* thermal ALD of RhSi on Si-terminated MnP-type RhSi(011) (axes b < a < c) from RhH(PF3)4, then SiHCl3, then H2, doses: 10 Pa for 2 s then 100 Pa for 10 s then 100 Pa for 10 s, with 5 s purges: a mean-field microkinetic model on optB88-vdW//rev-vdW-DF2 (worse than guessing on published processes) (remark: this model missed its lab check; growth from the precursor alone may be false; self-limited growth, with solid Rh2P favoured) net GPC (Rh, 300 °C) 0.25 atoms/nm², net GPC (Si, 300 °C) 0.24 atoms/nm²